Calculated properties

Li₄SrAs₂ (R3̄m)
functional: r2SCAN+rVV10
net spin moment: 0.00 Bohr magnetons per atom